- Ru5Ni (P-6m2), under uniaxial strain of +1.2% in the [1-100] direction: r2SCAN volume 13.2 Å³ per atom